{"compound": "β-Si3N4(0001) with 6.0 NH2 and 6.0 NH per nm²", "system": "surface N atom (bonded to 2 Si, and to Hf of the adsorbate; 1.5 Å below the adsorbate-free surface's top heavy atom) beside the adsorbed product of the step Hf-N-H* + BCl3 → Hf-N-BCl2* + HCl (earlier: HfCl4 binds at N-H and loses Cl as HCl, then NH3 replaces the grafted group's Cl with NH2, releasing HCl (three times)), coverage 0.67 per nm²", "method": "r2SCAN ΔSCF on r2SCAN+rVV10 geometries", "remark": "its lab check passed, but had no case like this; the product may have lower forms", "core-level N 1s binding energy (from the vacuum level of the adsorbate-free surface, calibrated to one measured line) [eV]": 399.49, "core-level N 1s binding-energy shift (relative to the substrate's own line) [eV]": -0.93, "initial-state part of the N 1s shift (relative to the substrate's own line) [eV]": -0.84, "final-state (screening) part of the N 1s shift (relative to the substrate's own line) [eV]": -0.09}
{"compound": "amorphous SiO2 with 4.1 OH per nm²", "system": "N atom (in C8H25N4Sn; bonded to H, 2 C and Sn) of reacted Sn(NMe2)4 (turned into C8H25N4Sn (with H from the slab, on O)), coverage 0.69 per nm²", "method": "r2SCAN ΔSCF on r2SCAN+rVV10 geometries", "remark": "its lab check passed, but had no case like this; one small patch, and a learned potential made the glass; the surface is metastable, as it has a lower form; other products may be lower", "core-level N 1s binding energy (from the vacuum level of the adsorbate-free surface, calibrated to one measured line) [eV]": 405.83}